Task: estimate the DFT-HSE06 result for hydrogen on the sulfur site (H<sub>S</sub>) in tungstenite (WS<sub>2</sub>) in #194 (remark: this method missed its lab check on levels).
Answer: zero-phonon line (ZPL) for hole capture at q = -1 0.96 eV, relaxation energy E<sub>rel</sub> (hole capture, initial charge -1) 0.07 eV, peak emission energy E<sub>em</sub> for hole capture at charge -1 (if radiative) 0.90 eV and full width at half maximum of the emission band at 300 K for hole capture at charge -1 0.14 eV

Q: What does DFT-r2SCAN give for antipolar orthorhombic (Pbca) ZrO2 with Al on 6.25% of the cation sites and compensating vacancies on 1.56% of the O sites (clamped to the polar phase's (001) plane at +1% biaxial strain, in its own lowest orientation, one quasi-random Zr30Al2O63 cell) (remark: not checked against measurements)?
A: The computed band gap E<sub>g</sub> (counting any defect levels) is 4.12 eV.